{"compound": "wurtzite gallium(III) nitride", "space_group": "P6₃mc", "system": "strontium incorporated on the gallium sublattice, charge 0, spin 1/2, about Cs symmetry, nucleus: Sr with 5 N at 2.31 to 3.05 Å, part of the defect, 2.32 Å from the atom with the most spin", "method": "DD-PBE0 on HSE06 geometries", "CQ(⁸⁷Sr) [MHz]": 55.3, "integrated spin magnetization in the atom's Voronoi volume [electrons]": 0.046}
{"compound": "the reaction Cu(cyclo[CCHCHCHCH])* → Cu* + cyclo[CCHCHCHCH]* on Cu(111)", "method": "optB88-vdW//rev-vdW-DF2", "remark": "the same calculation in rev-vdW-DF2 missed its lab check; an adsorbate's ring lies on the surface, and has nearly left its metal", "activation barrier relative to the adsorbed reactant [eV]": 0.63}
{"compound": "amorphous Ga2O3", "system": "Ga atom (neighbours O at 1.85, 1.87, 1.88 and 1.88 Å; nearest metal Ga at 2.81 Å; 3.2 Å from the defect) at an O vacancy holding one H (charge 0; as H on metal; the missing O was bonded to 3 Ga; nearest metals Ga at 1.9 Å, Ga at 2.2 Å, Ga at 2.3 Å, Ga at 3.0 Å and Ga at 3.5 Å)", "method": "HSE06 on r²SCAN geometries", "remark": "a learned potential made the glass; this form is never the stable one in HSE06", "atomic s spin population ρs in the PAW sphere [electrons]": 0.001, "p-electron spin moment of the atom within its PAW sphere [electrons]": 0.004, "d contribution to the atomic spin moment inside the PAW sphere [electrons]": 0.001}
{"compound": "vanadium–cobalt neutral-atom pair in isolation", "system": "lowest-energy electronic solution found, head-on encounter, energy as ECM", "method": "scalar-relativistic CCSD(T)", "remark": "not checked against measurements; less sure, as one determinant describes the pair poorly", "distance of closest approach r0 at E = 1 eV [Å]": 1.502, "distance of closest approach r0 at E = 3 eV [Å]": 1.413, "distance of closest approach r0 at E = 3000 eV [Å]": 0.3497}
{"compound": "amorphous multicomponent oxide with In, Ga and Zn cations in a mole ratio of 2:3:1", "system": "O atom (bonded to 3 In and 1 Zn; 2.88 Å from the defect) at interstitial H (charge -1; as H on metal; nearest metals Ga at 1.9 Å, In at 1.9 Å, Ga at 3.0 Å, Ga at 3.2 Å and Ga at 3.3 Å)", "method": "DFT (r2SCAN)", "remark": "not checked against measurements; a learned potential made the glass; usually not the lowest form at this charge; without the cell's charged background, about 0.2 eV higher per unit of positive charge; with the core hole its sign may differ", "initial-state oxygen 1s core-electron binding energy minus its mean value in the film without defects [eV]": -0.07, "initial-state O 1s core-level binding energy shift relative to the same atom in the defect-free structure [eV]": -0.28}
{"compound": "transition state of the gas-phase ligand exchange Sn(N(CH3)2)4 + Al(CH3)3 → Sn(N(CH3)2)3(CH3) + Al(N(CH3)2)(CH3)2", "system": "along the singlet reaction coordinate", "method": "ωB97X-D3(BJ)", "bond-breaking Sn···N distance [Å]": 2.66, "Mayer bond order of the breaking Sn–N bond": 0.20, "bond-breaking Al···C distance [Å]": 2.46, "Mayer bond order of the breaking Al–C bond": 0.24, "forming Sn–C bond length [Å]": 2.17, "Sn–C Mayer bond order (forming bond)": 0.95}
{"compound": "SiO₂(101) surface (α-cristobalite) bearing 4.9 OH/nm² as single silanols", "system": "reaction O-Cu(hfac)* + HCOOH → O-Cu(O2CH)* + Hhfac (co-reactant's ligand exchange; following O-H* + Cu(hfac)2 → O-Cu(hfac)* + Hhfac; the grafted Cu is bonded to one O of the surface), 1.63 nm² simulation cell", "method": "HSE06-D3(BJ)//r²SCAN+rVV10", "remark": "r2SCAN+rVV10 missed its lab check on barriers; a higher saddle may lie on the way; the saddle may be that of another motion", "forward activation energy, maximum minimum-to-transition-state rise [eV]": 1.09, "transition state energy with respect to the isolated reactants [eV]": -0.07, "back-reaction barrier (largest minimum-to-saddle climb) [eV]": 0.08, "overall barrier height, largest energy difference between any state and a later, higher one, counting desorption [eV]": 1.96}
{"compound": "otherwise bare AlAs(110)", "system": "reaction PHC(CH3)3* → PH* + H* + CH2C(CH3)2(g) (β-hydride elimination; the group's β H atom goes to a surface As atom that is bonded to its site) at two bonded surface atoms (Al-PHC(CH3)3 and As-H), 1.36 nm² simulation cell", "method": "rev-vdW-DF2//r²SCAN+rVV10", "remark": "not checked against measurements", "reaction energy to the separated products [eV]": 2.69, "ΔEr to the adsorbed product state, prior to desorption [eV]": 2.43, "ΔE_des of the gaseous product [eV]": 0.25}
{"compound": "OH-terminated m-HfO₂(-111) (terminal OH: 2.3 nm⁻², bridging OH: 2.3 nm⁻²)", "system": "O atom (in C8H10O2Ru; bonded to C) of the adsorbed product of the step Ru(dmbd)(CO)3 → Ru(dmbd)(CO)2* + CO (dmbd = 2,3-dimethylbutadiene), surface coverage 0.76 nm⁻²", "method": "PBEsol ΔSCF on r²SCAN+rVV10 geometries", "remark": "its lab check passed, but had no case like this; the product may have lower forms", "O 1s BE (vs. E_vac of the adsorbate-free surface, one-point calibration to experiment) [eV]": 538.11, "XPS chemical shift of O 1s from the substrate component [eV]": 2.76}
{"compound": "indium gallium oxide (amorphous, 1 In per 5 Ga)", "system": "Ga atom (bonded to 5 O; 3.48 Å from the defect) at an O vacancy (charge 0; the missing O was bonded to 1 In and 2 Ga; nearest metals Ga at 1.6 Å, Ga at 2.1 Å, In at 2.2 Å, Ga at 3.0 Å and Ga at 3.3 Å)", "method": "HSE06 on r²SCAN geometries", "remark": "such values missed their lab check; a learned potential made the glass; the sign means little, as η is near 1", "⁷¹Ga C_Q [MHz]": 11.0}
{"compound": "OsAl", "space_group": "Pm-3m", "system": "P trapped at a vacancy of Os, P next to 7 Os and 4 Al, one Al atom moved from its own site to a site of Os", "method": "PBEsol on rescaled r²SCAN geometries", "remark": "not checked against measurements", "ZPE-uncorrected E_bind(P_i–vacancy) with attraction taken as positive [eV]": 4.92, "P–vacancy binding energy (relative to interstitial P, positive for attraction, with r2SCAN ZPE correction) [eV]": 4.96}
{"compound": "NH₂/H-terminated Si(100)-(2×1) (one of each per dimer, all NH₂ on the same side of the dimer row)", "system": "F atom (bonded to Si of the surface; one of 3 alike) of reacted NF3 (split into N (on Si) and 3 × F (on Si)), surface coverage 0.85 nm⁻²", "method": "PBEsol ΔSCF on r²SCAN+rVV10 geometries", "remark": "not checked against measurements; other products may be lower", "F 1s binding energy shift relative to F bonded to N in gas-phase NF₃ [eV]": -4.53}
{"compound": "O-doped AlAs (F-43m, 6.8×10²⁰ cm⁻³, 3.12% of As sites substituted)", "system": "periodically repeated neutral impurity with 3m point symmetry, at the pure host's r2SCAN lattice constants, SOC not included", "method": "TASK on r²SCAN geometries", "remark": "not checked against measurements", "magnetic moment per impurity atom [Bohr magnetons]": 1, "local magnetic moment of O [Bohr magnetons]": 0.04, "spin moment on the atoms adjacent to O [Bohr magnetons]": 0.22}
{"compound": "nitrogen vacancy with an added hydrogen atom near the interface of Si₃N₄ deposited on the polar faces of GaN", "system": "Ga-face (0001) GaN/a-Si₃N₄ interface 1, 5.1 Å into the Si₃N₄", "method": "DFT (r2SCAN)", "remark": "one site in one model; the passivant doesn't stay bonded at the defect; includes a wider rearrangement of the stack; its rebonding leaves an atom further out short of a bond; its depth differs with its charge; the same calculation in HSE06 missed its lab check", "thermodynamic charge-state transition energy (+2/+1) from the valence band top of GaN [eV]": 1.49}
{"compound": "amorphous As₂Se₃ network", "system": "reaction As-As + HF → As-F + H-As of one molecule with one As-As bond, lowest identified by screening such bonds", "method": "PBE0-D3(BJ) on r²SCAN+rVV10 geometries", "remark": "the same calculation in r2SCAN+rVV10 missed its lab check on reaction energies; a learned potential made the glass", "ΔrE relative to the infinitely separated molecule and glass, negative if exoergic [eV]": 0.12}
{"compound": "gallium zinc oxide (amorphous, 5 Ga per 1 Zn)", "system": "O atom (bonded to 2 Ga and 1 Zn at 1.84 to 2.10 Å), pristine, quenched model 7", "method": "r²SCAN with semicore states", "remark": "such values missed their lab check; a learned potential made the glass", "C_Q(¹⁷O) [MHz]": 4.96}
{"compound": "amorphous HfAl₂O₅ network", "system": "reaction Al-O + H2 → Al-H + H-O of one molecule with one Al-O bond, at one 1.73 Å bond selected for low product energy, attacked Al coordinated by 4 O, leaving O by 3 Al, Al–O–Al angles of 116° and 125° to the breaking bond", "method": "transition-state theory on r²SCAN+rVV10", "remark": "not checked against measurements; a learned potential made the glass; the search is unsure in glasses with a metal; the attacked bond doesn't fully break; no tunnelling or back reaction", "log10 of the rate constant in s⁻¹ from the pre-reaction complex at 400 °C": 5.6, "log10(r/s⁻¹) for the per-bond rate r at 400 °C and an equilibrium gas pressure of 1 bar": -4.7, "log10 of the rate constant in s⁻¹ from the pre-reaction complex at 900 °C": 8.5, "log10(r/s⁻¹) for the per-bond rate r at 900 °C and an equilibrium gas pressure of 1 bar": 0.1}
{"compound": "RhAl (rhodium aluminide)", "space_group": "Pm-3m", "system": "zirconium incorporated on the rhodium sublattice", "method": "optB86b-vdW on r²SCAN geometries", "remark": "not checked against measurements; may not be converged with the cell's size", "heat of solution of zirconium (references: bulk Zr and bulk Rh) [eV]": 3.11}
{"compound": "the aqueous cleavage of the In-N bond of InF2(H2O)-NHIn(OH)2(H2O) (a cluster model of InN) by acid hydrolysis with H3O⁺", "system": "3 further explicit waters, etchant at 1 mol/L, hydrolysis", "method": "r²SCAN-D4/SMD//B3LYP-D4", "remark": "this method missed its lab check; includes the metal's uptake of water; the metal may hold too few waters; forms with a further bridge, which can be much lower, were left out", "complexation free energy at 25 °C (reactant complex minus separated reactants) [kJ/mol]": -87.9, "Gibbs free energy of the TS relative to separated reactants, In-N cleavage with H transfer, at 25 °C [kJ/mol]": -15.6, "G_rel of the product complex (25 °C, reference: infinitely separated reactants) [kJ/mol]": -91.8}
{"compound": "the gas-phase protolysis WH2(CH3)4 + H2 → WH3(CH3)3 + CH4", "method": "transition-state theory with Eckart tunneling on ωB97M-V//ωB97X-D3(BJ)", "remark": "this method missed its lab check on rates", "log₁₀ of the second-order rate constant (cm³ molecule⁻¹ s⁻¹) in the infinite-pressure limit at 100 °C": -20.1, "log₁₀ of the second-order rate constant (cm³ molecule⁻¹ s⁻¹) in the infinite-pressure limit at 200 °C": -18.5, "log₁₀ of the second-order rate constant (cm³ molecule⁻¹ s⁻¹) in the infinite-pressure limit at 300 °C": -17.5, "log₁₀ of the second-order rate constant (cm³ molecule⁻¹ s⁻¹) in the infinite-pressure limit at 400 °C": -16.7}
{"compound": "amorphous InGaZnO₄ surface model (OH coverage = 6.9 nm⁻²)", "system": "band of the bend of OH bonded to In and Zr (the lower in wavenumber of 2 such; one mode per cell) at the reacting site before the step O-ZrCl3* + H2O → O-ZrCl2(OH)* + HCl (earlier: ZrCl4 binds at O-H and loses Cl as HCl), slab model with a cell area of 1.2 nm²", "method": "DFT (PBEsol)", "remark": "not checked against measurements; one small patch, and a learned potential made the glass; other bonds also changed, which the equation doesn't show", "IIR per cell (E ⊥ surface) [km/mol]": 72}
{"compound": "oxidation of the silicon–hydrogen bond of SiH₃-H with H₂SO₅ in aqueous medium", "system": "one-step oxidation mechanism, with 3 additional explicit waters, etchant as a preformed complex at 1 M", "method": "ωB97M-V/C-PCM//B3LYP-D4", "remark": "this method missed its lab check", "complexation free energy at 25 °C (reactant complex minus separated reactants) [kJ/mol]": 30.0, "G_rel of the product complex (25 °C, reference: infinitely separated reactants) [kJ/mol]": -409.2}
{"compound": "rock-salt lead(II) selenide", "system": "silicon interstitial", "method": "hybrid DFT (HSE06)", "remark": "a further charge may be stable; a lower state may be missing; this method missed its lab check", "highest thermodynamically stable charge state [e]": 4, "lower end of the stable charge-state range [e]": 0.00}
{"compound": "GaAs(110), with one OH on each top Ga and one H on each top As", "system": "surface O atom (bonded to Ga, and to Al of the adsorbate; 0.1 Å below the adsorbate-free surface's top heavy atom) beside the adsorbed product of the step O-H* + AlMe3 → O-AlMe2* + CH4, coverage 0.74 per nm²", "method": "r²SCAN+rVV10", "remark": "the surface is metastable, as it has a lower form; the product may have lower forms", "bond distance R(O–Ga) [Å]": 1.77, "surface–adsorbate O–Al bond length [Å]": 1.76}